Calculated properties

Compound; Space group; Case; Theory; Result
MgAu8Ga2; #12; -; PBEsol; "density of states within about 0.4 eV of the Fermi energy 0.263 states/eV per atom; Voigt–Reuss–Hill shear modulus 26.15 GPa; E_Hill 73.71 GPa; ν (Hill average) 0.409; longitudinal wave velocity of the polycrystalline aggregate 3.302 km/s; transverse elastic wave velocity in the polycrystal 1.293 km/s"
AuCu3; P63/mmc; -; optB88-vdW; density of states within about 0.4 eV of the Fermi energy 0.318 states/eV per atom
W2ReMoS6Se2; -; ultrathin sheet; HSE06; density of states within about 0.4 eV of the Fermi energy 0.185 states/eV per atom
Ag5Cu3; #8; neutral silver monovacancy (V_Ag) (site 2 of 4), 32 atoms/cell; PBEsol; density of states within about 0.4 eV of the Fermi energy 0.288 states/eV per atom